CaS₃O₁₀ (P2₁/c, #14), (10-1) surface plane, terminated by half a layer of O over half a layer of O, O, S₃O₂, CaO₄, 2 O, CaO₄, S₃O₂, O and 2 O, from the bulk band edges
functional: DFT-HSE06
electron affinity (EA): 2.3 eV

barium calcium selenide BaCa₂Se₃ (P-3m1, #164), (10-10) surface plane, terminated by half a layer of BaSe over CaSe
functional: r²SCAN+rVV10
out-of-plane displacement of outer selenium atoms (positive away from the slab centre): -0.13 Å
out-of-plane displacement of outer barium atoms (positive away from the slab centre): 0.21 Å